First-principles data

Ag (space group Fm-3m), B step (close-packed, with a triangular microfacet) on the (111) surface, unreconstructed, one layer high, from the vicinal (775) surface with terraces 15.7 Å wide
functional: r²SCAN+rVV10 on rescaled PBEsol geometries
remark: such dipoles came out smaller than the few measured ones
electric dipole moment of one repeat length of step (positive for work function change ΔΦ < 0): 0.119 D

rock-salt magnesium monoxide, phosphorus substituting for oxygen, charge 0, spin 1/2, about D3d symmetry, nucleus: Mg with 5 O at 1.95 to 2.18 Å and 1 P at 2.31 Å, 2.31 Å from the atom with the most spin, mean of 6 alike
functional: r²SCAN on HSE06 geometries
CQ(²⁵Mg): -12.4 MHz
Voronoi atomic spin population ρ: 0.024 electrons

isolated Cs⁰–Tl⁰ atom pair, head-on approach along the lowest potential curve found, at the stated c.m. energy
functional: scalar-relativistic Hartree-Fock
remark: not checked against measurements; lacks spin-orbit coupling, which matters here
minimum interatomic separation R_min in a collision at 1 eV: 2.770 Å
minimum interatomic separation R_min in a collision at 3 eV: 2.441 Å
minimum interatomic separation R_min in a collision at 10 eV: 2.043 Å
minimum interatomic separation R_min in a collision at 30 eV: 1.686 Å
minimum interatomic separation R_min in a collision at 100 eV: 1.336 Å

amorphous InGaZnO4, O atom (bonded to 2 In and 2 Ga; 3.28 Å from the defect) at an O vacancy (charge +2; the missing O was bonded to 1 In, 1 Ga and 2 Zn; nearest metals Zn at 1.9 Å, Ga at 2.1 Å, Zn at 2.5 Å, In at 3.0 Å and Ga at 3.1 Å)
functional: r²SCAN
remark: such values missed their lab check; a learned potential made the glass; the sign means little, as η is near 1
C_Q(¹⁷O): -3.22 MHz
ηQ: 0.99

In2O3 with an amorphous structure, In atom (bonded to 5 O; to 6 O without the defect; 3.00 Å from the defect) at interstitial H (charge -1; as a hydroxyl; nearest metals In at 2.6 Å, In at 2.7 Å, In at 3.0 Å, In at 3.1 Å and In at 3.2 Å)
functional: r²SCAN
remark: such values missed their lab check, which had only other elements; a learned potential made the glass; it may ionize in a larger cell; metals trap two of the electrons, and in HSE06 such forms are almost never as stable as charge +1; includes a lasting rearrangement of the glass; the sign means little, as η is near 1
¹¹⁵In C_Q: -265 MHz
ηQ: 0.91

amorphous In-Ga-Zn oxide (In:Ga:Zn = 4:2:3), O atom (bonded to 3 In and 1 Zn; 2.56 Å from the defect) at an O vacancy holding one H (charge -1; as H on metal; the missing O was bonded to 3 In and 1 Zn; nearest metals In at 1.9 Å, In at 2.2 Å, In at 2.2 Å, In at 2.4 Å and Zn at 2.9 Å)
functional: HSE06 on r²SCAN geometries
remark: such values missed their lab check; a learned potential made the glass; it may ionize in a larger cell; metals trap two of the electrons, and in HSE06 such forms are almost never as stable as charge +1; the sign means little, as η is near 1
C_Q(¹⁷O): -3.41 MHz

AlN(0001) with 75% of the top-layer Al atoms terminated by NH2 and 25% by NH3, etch step *Al + *NH2 + HF(g) + H2O(g) → *Al-F + H2O(g) + NH3(g) (HF turning NH2 into NH3, with H2O as the proton's relay), cell area 1.00 nm²
functional: r²SCAN+rVV10
remark: not checked against measurements; the polar slab has an unscreened field
activation barrier (from an intermediate): 1.57 eV
E(TS) − E(separated reactants): 0.20 eV
Ea,rev (from an intermediate): 0.42 eV

rocksalt-structured MgO/BeO superlattice with (110) interfaces, 5 and 1 cation planes in turn, stress-free, space group Pm, pseudocubic axes a ≤ b
functional: PBEsol on r²SCAN+rVV10 geometries
remark: this method missed its lab check
optical dielectric constant along the a axis: 3.15
optical dielectric constant along the b axis: 3.15
high-frequency relative permittivity parallel to the c axis: 3.16